Calculated properties

At the r2SCAN+rVV10 level, an I atom (bonded to Hf, and to Co and Si of the surface; one of 2 alike) of intact adsorbed HfI4 on adsorbate-free CoSi2(111) cut to expose an intact Si-Co-Si sandwich layer (coverage 0.91 × 10¹⁴ cm⁻²) (remark: at best metastable, as a reacted form is lower) shows an interatomic distance between bonded I and Hf atoms of 3.11 Å, a distance from adsorbate I to the bonded surface Co atom of 2.69 Å, a distance from adsorbate I to the bonded surface Si atom of 2.78 Å and a vertical position with respect to the top non-H surface atom prior to adsorption of 2.1 Å. According to PBEsol on rescaled r2SCAN geometries, the Al-F complex (substitutional Al and off-center substitutional F on two Ir sites) in iridium in No. 225 (supercell of 108 sites, pair distance 1.81 Å, ideal sites 2.72 Å apart, no shared host neighbours, F with 2 neighbouring Ir) (remark: the same calculation in r2SCAN missed its lab check on indium's pairs in Cu and Ag; may include binding to the vacancy beside F) has a binding energy (positive for attraction) of 0.883 eV. At the LAK on r2SCAN geometries level, an O atom (bonded to 3 In; 3.27 Å from the defect) at an O vacancy (charge 0; the missing O was bonded to 3 In and 1 Ga; nearest metals Ga at 1.6 Å, In at 2.1 Å, In at 2.6 Å, In at 2.6 Å and Ga at 3.6 Å) in amorphous oxide of In and Ga in the atomic ratio 1:1 (remark: such values missed their lab check; a learned potential made the glass) shows a C_Q (e²qQ/h) of ¹⁷O of 3.96 MHz. At the HSE06 hybrid DFT level, Cd on Ga's site next to S on N's site in wurtzite GaN in P63mc (charge +1, spin 1/2, about C1 symmetry, nucleus: N with 3 Ga at 1.94 to 1.95 Å and 1 Cd at 2.21 Å, with the most spin) shows an a_iso(¹⁴N) of 18.4 MHz, a nitrogen-14 anisotropic hyperfine parameter (A∥ − a)/2 of 24.2 MHz, a ¹⁴N quadrupole coupling constant e²qQ/h of 3.34 MHz, an asymmetry of the EFG tensor of 0.04, a net spin within the atom's Voronoi cell of 0.498 electrons and an integrated s spin density inside the atomic PAW sphere of 0.013 electrons.